{"compound": "Ca1 Ir2 La1 Mg4", "space_group": "Amm2", "method": "DFT (r2SCAN)", "mean atoms-in-molecules (AIM) basin volume for Ca [Å^3]": 15.3, "mean atoms-in-molecules (AIM) basin volume for La [Å^3]": 25.9, "mean atoms-in-molecules (AIM) basin volume for Mg [Å^3]": 11.2, "mean atoms-in-molecules (AIM) basin volume for Ir [Å^3]": 47.3}